Simulation summary

## cubic RhSrNaH6 (F-43m)
r2SCAN meta-GGA results
Vzz at the Na nucleus: 0.00 ×10²¹ V/m²
Vzz at the Sr nucleus: 0.00 ×10²¹ V/m²
Vzz at the Rh nucleus: 0.00 ×10²¹ V/m²
Vzz at the H nucleus: 0.99 ×10²¹ V/m²
electric field gradient asymmetry η at the hydrogen nucleus: 0.21
abs(CQ) for H: 0.069 MHz

## tetragonal PdZrAs2 (P4/nmm)
r2SCAN meta-GGA results
optical absorption per unit volume of a small spherical particle in water between 400 and 700 nm: 14 μm²/μm³
optical absorption per unit volume of a small spherical particle in water between 700 and 1350 nm: 3.7 μm²/μm³

## Li3Cu3MnO8 (R-3m)
r2SCAN meta-GGA results
ab-plane effective electron mass: 0.97 m_e
me* along c: 31 m_e

## triclinic Lu2CoS2O14Te2 (P-1)
r2SCAN+U results
nearest-neighbour S–O distance: 1.47 Å
nearest-neighbour Te–O distance: 1.88 Å
nearest-neighbour Co–O distance: 2.05 Å
nearest-neighbour Lu–O distance: 2.20 Å

## orthorhombic Pd5CrMg2 (Pbam)
r2SCAN meta-GGA results
mean atomic volume: 15.2 Å³ per atom

## triclinic C9H13EuN4O9 (P-1)
r2SCAN+rVV10 results
mean atomic volume: 8.8 Å³ per atom

## tetragonal NiBa2N2 (I4/mmm)
r2SCAN meta-GGA results
incompressibility: 65 GPa

## triclinic Cu7O20Te2S2 (P-1)
r2SCAN meta-GGA results
ħω_p: 0.68 eV
root mean square (RMS) electron velocity on the Fermi surface: 1.02 ×10⁵ m/s
interconnect figure of merit ρλ: 117 ×10⁻¹⁶ Ω m²
plasma frequency along the direction where it is lowest: 0.36 eV
largest intraband plasma frequency: 1.03 eV
best-axis ρλ: 55.7 ×10⁻¹⁶ Ω m²